compound  space group  system  theory  result
rock-salt AgCl  Fm-3m  +3% [001]/[110] shear strain  GFN1-xTB (tight binding)  E(ε) − E(0) 0.155 meV per atom; shear component of the stress tensor 0.079 GPa
AuGaAsCl  I212121  -  PBE+D3(BJ)  cell volume per atom 26.1 A^3/atom